Calculated properties

[r2SCAN meta-GGA] In-Ga-Zn oxide (amorphous, 1:4:1 metal atomic ratio), O atom (bonded to 2 Ga and 1 Zn; 3.27 Å from the defect) at interstitial H (charge -1; as a hydroxyl; nearest metals Ga at 2.4 Å, Ga at 2.4 Å, Ga at 2.5 Å, In at 2.7 Å and In at 2.9 Å) (remark: not checked against measurements; a learned potential made the glass; metals trap two of the electrons, and in HSE06 such forms are almost never as stable as charge +1; includes a lasting rearrangement of the glass; without the cell's charged background, about 0.2 eV higher per unit of positive charge; with the core hole its sign may differ): ΔEB(O 1s, initial state) with respect to the pristine-film O average = -0.13 eV, initial-state O 1s core-level binding energy shift relative to the same atom in the defect-free structure = -0.08 eV
[LAK on r²SCAN geometries] amorphous InGaZnO4 of low density (4.75 g/cm³), O atom (bonded to 2 In, 1 Ga and 1 Zn; 3.13 Å from the defect) at an O vacancy (charge +2; the missing O was bonded to 2 In and 1 Zn; nearest metals In at 2.2 Å, Zn at 2.3 Å, In at 2.4 Å, Ga at 3.2 Å and In at 3.5 Å) (remark: such values missed their lab check; a learned potential made the glass; includes a lasting rearrangement of the glass): ¹⁷O quadrupolar coupling constant C_Q = 2.99 MHz
[r2SCAN meta-GGA] HfZrO4 (Pc), Sc incorporated on the Hf sublattice (ScHf), defect with net charge -1 in the polar orthorhombic polymorph, (001) planes occupied alternately by hafnium and zirconium: Bader charge of one O atom 3.5 Å from the defect center = -1.32 e, mean Bader charge per atom for 2 Hf atoms lying 3.5 Å from the defect center = 2.65 e, Bader charge of one Zr atom 3.7 Å from the defect center = 2.66 e
[DFT (PBEsol)] polar orthorhombic (Pca21) HfO2 with Sr on 3.12% of the cation sites and compensating vacancies on 1.56% of the O sites, (111) film at -3% biaxial strain, one quasi-random Hf31SrO63 cell, single domain, axis 1 the long one and 3 along the polarization as counted from fluorite (remark: not checked against measurements): piezoelectric coefficient e33 = -2.17 C m⁻², piezoelectric coefficient e31 = -1.13 C m⁻², piezoelectric coefficient e32 = -1.85 C m⁻², piezoelectric coefficient e15 = -0.11 C m⁻², piezoelectric coefficient e24 = 0.70 C m⁻²
[r²SCAN+rVV10] wurtzite GaN with Gd on 16.7% of the cation sites, (0001) film at -3% biaxial strain, one quasi-random Ga40Gd8N48 cell, uniform polarization reversal through the layered hexagonal structure (remark: not checked against measurements): ferroelectric switching energy barrier = 547.7 meV per formula unit, energy of the polarization-reversed state with respect to the starting state, for a fixed dopant arrangement = 6.3 meV per formula unit
[PBE0-D3(BJ)//ωB97X-D3(BJ)] gas-phase dissociative electron attachment e⁻ + SiCl3(NHtBu) → SiCl3⁻ + NHtBu (remark: not checked against measurements): 0 K thermochemical limit for the reaction = 1.48 eV
[HSE06 hybrid DFT] Cu2O (Pn-3m), K incorporated on the Cu sublattice (KCu): sole stable charge state = 0.00 e
[HSE06 hybrid DFT] zinc-blende InP (F-43m), Ga incorporated on the P sublattice (GaP), overall spin moment 2 μB when the defect charge is 0, 1 μB when it is -1 (remark: the spin is unsure): configuration-coordinate difference ΔQ between the q = 0 and q = -1 equilibrium geometries = 3.11 amu^½ Å, peak atomic displacement for the 0/-1 charge-state pair = 0.14 Å